Q: What does B3LYP-D4/C-PCM with no outer waters give for aqueous [Mn(H3SiO4)(H2O)5]⁺ (octahedral, sextet, ligand bound by 1 O, protonated at O ×3; ligand, in any protonation state: silicate)?
A: The highest harmonic wavenumber is 3834 cm-1.

Task: estimate the B3LYP-D4/C-PCM with no outer waters result for the aqueous [Ru(C3H4N2)(H2O)5]³⁺ ion (octahedral, doublet, ligand bound by 1 ring N, protonated at ring N; ligand, in any protonation state: imidazole).
Answer: highest harmonic wavenumber 3789 cm-1

Task: estimate the B3LYP-D4/C-PCM with no outer waters result for aqueous [SnF3(H2O)3]⁺ (octahedral, singlet).
Answer: highest harmonic wavenumber 3756 cm-1

Task: estimate the B3LYP-D4/C-PCM with no outer waters result for aqueous [Ga(NH3)3(H2O)3]³⁺ (octahedral, singlet).
Answer: highest harmonic wavenumber 3793 cm-1

Task: estimate the B3LYP-D4/C-PCM with no outer waters result for [LaCl(OH)(H2O)7]⁺(aq) (capped square antiprismatic, singlet).
Answer: highest harmonic wavenumber 3840 cm-1

Q: What does B3LYP-D4/C-PCM with no outer waters give for the uncharged aqueous species [As(C2H3O2)(OH)2] (trigonal pyramidal, singlet, ligand bound by 1 carboxyl O; ligand, in any protonation state: acetate)?
A: The highest harmonic wavenumber is 3752 cm-1.

Task: estimate the B3LYP-D4/C-PCM with no outer waters result for the uncharged aqueous species [Sb(C6H4O2)(OH)(H2O)] (seesaw, singlet, ligand bound by 2 phenolic O; ligand, in any protonation state: catecholate).
Answer: highest harmonic wavenumber 3821 cm-1

Task: estimate the B3LYP-D4/C-PCM with no outer waters result for C2H4O2 (solvent: water) (singlet, protonated at carboxyl O; ligand, in any protonation state: acetate).
Answer: highest harmonic wavenumber 3699 cm-1

Q: What does B3LYP-D4/C-PCM with no outer waters give for aqueous [Ca(C4H4O6)(H2O)5] (dodecahedral, singlet, ligand bound by 2 alcohol OH and 1 carboxyl O, protonated at coordinated alcohol O ×2; ligand, in any protonation state: L-tartrate)?
A: The highest harmonic wavenumber is 3852 cm-1.

Q: What does B3LYP-D4/C-PCM with no outer waters give for aqueous [Ce(C10H12N2O8)(H2O)2]⁻ (distorted dodecahedral, doublet, ligand bound by 2 amine N and 4 carboxyl O; ligand, in any protonation state: ethylenediaminetetraacetate)?
A: The highest harmonic wavenumber is 3840 cm-1.

Q: What does B3LYP-D4/C-PCM with no outer waters give for aqueous [Zn(CH5N)(H2O)5]²⁺ (octahedral, singlet, ligand bound by 1 amine N; ligand, in any protonation state: methylamine)?
A: The highest harmonic wavenumber is 3830 cm-1.

Q: What does B3LYP-D4/C-PCM with no outer waters give for [HfCl3(OH)3]2- (solvent: water) (octahedral, singlet)?
A: The highest harmonic wavenumber is 3829 cm-1.